the Sn3SeTe2(11-20) surface (space group P-3m1) (slab thickness = 6.6 Å) was studied in PBEsol, where its γ_surf equals 0.5 J m⁻².

Within revTPSS, the (0001) surface of β-Ge3N4 (space group P63/m) (7.8 Å film) (remark: doubtful: it includes the strain energy of another functional's geometry) is found to have a γ_surf of 2.0 J m⁻².

Within PBEsol, the full-Heusler MnRh2Ge(110) surface (slab thickness = 6.4 Å) is found to have a γ_surf of 1.7 J m⁻².

Within PBEsol, the (10-10) surface of 2H-CuGaO2 (space group P63/mmc) (12.7 Å film) (remark: doubtful: it includes the strain energy of another functional's geometry) is found to have a γ_surf of 0.9 J m⁻².